When ordered Cd₀.₅Zn₀.₅Se [P3m1] (lattice parameters set to CdZnS₂ values) is calculated with PBEsol+D3, the hole effective mass (harmonic mean over directions) is 0.303 m₀. When Zr₂NbN₃ [P3̄m1] ((0001) in-plane biaxial strain of -1%) is calculated with DFT (PBEsol), the (0001) out-of-plane strain is 0.981 %. When Ga₅AlN₆ [P31m] ((0001) in-plane biaxial strain of -0.75%) is calculated with DFT (PBE), the static dielectric constant κ is 10.3. When PtCuSn₂ [P3̄m1] ((0001) in-plane biaxial strain of +2%) is calculated with DFT (LDA), the (0001) out-of-plane strain is -1.585 %. We ran DFT (PBE) on LaCoZn [Pnma] and found that its largest local magnetic moment (spin contribution) is 0.000 μ_B. When CaO (+3% biaxial strain in (001), no Poisson relaxation) is calculated with r2SCAN+D3(BJ)-ATM, the strain-induced change in total energy is 20.57 meV atom⁻¹ and the avg. in-plane stress (+ = tension) is 7.377 GPa. We ran MACE-MPA-0 (machine-learned potential) on GeSi₁₁ [P3m1] and found that its compression modulus is 85 GPa. Experiment gives WN (phase not stated) a formation enthalpy of -0.124 eV/atom. We ran DFT (PBEsol) on WN [P6₃mc] and found that its formation energy is -0.21 eV per atom. We ran HSE06@PBE on a two-dimensional crystal of ZrSnS₄ (isotropic in-plane strain of +0.5%) and found that its theoretical band gap is 1.16 eV. We ran HSE06@PBE on InGa3Al2As6 [P3m1] (+1% biaxial strain in the (11-20) plane) and found that its theoretical E_g^dir is 0.888 eV. When ordered Sn₀.₂₅Si₀.₇₅ [P3m1] is calculated with DFT (PBEsol), the theoretical density is 3.619 g cm⁻³, the nearest-neighbor distance averaged over all atoms is 2.418 Å, the unit cell dimension a is 4.015 Å, the lattice constant c is 6.671 Å and the average of the 4 shortest interatomic distances from the Sn site is 2.542 Å. When cubic perovskite CsCdF₃ [Pm3̄m] (uniaxial [001] strain of +1.2%) is calculated with PBE+D3, the average electron effective mass is 0.39 m₀.